Y5Ge4Se14 in C2/m
functional: r²SCAN
density: 4.59 g/cm^3
energy above the convex hull of competing phases: 80 meV per atom
E_coh per atom: 4.36 eV atom⁻¹
DOS at the Fermi level: 0.52 per eV per atom

Sc16HfSi15O56 in R-3m
functional: r²SCAN
density: 4.50 g/cm^3
energy above the convex hull of competing phases: 91 meV per atom
E_coh per atom: 6.78 eV atom⁻¹

triclinic Au8WTcSb6F48 in P-1, triclinic
functional: r2SCAN+rVV10
density: 6.15 g/cm^3
energy above the convex hull of competing phases: 91 meV per atom
E_coh per atom: 3.63 eV atom⁻¹

orthorhombic beryllium silicon nitride (BeSiN2) in Pmc2_1, orthorhombic
functional: r²SCAN
density: 3.26 g/cm^3
energy above the convex hull of competing phases: 6 meV per atom
E_coh per atom: 5.90 eV atom⁻¹
experiment: BeSiN2 (wurtzite, P63mc): density = 3.12 g/cm³ (pycnometric)

cubic LiTb6Mg22 in Fm-3m, cubic
functional: r²SCAN
density: 3.49 g/cm^3
DOS at the Fermi level: 0.574 per eV per atom

monoclinic Hf3PdSb7 in P2_1/m, monoclinic
functional: r²SCAN
density: 9.72 g/cm^3
energy above the convex hull of competing phases: 15 meV per atom
E_coh per atom: 4.19 eV atom⁻¹
DOS at the Fermi level: 0.29 per eV per atom

LaMgAlSiN4 in I-4
functional: r²SCAN
density: 4.65 g/cm^3
energy above the convex hull of competing phases: 116 meV per atom
E_coh per atom: 5.50 eV atom⁻¹

cubic Li4Pt7As6 in Im-3m, cubic
functional: r²SCAN
density: 11.18 g/cm^3
E_coh per atom: 4.33 eV atom⁻¹
DOS at the Fermi level: 0.31 per eV per atom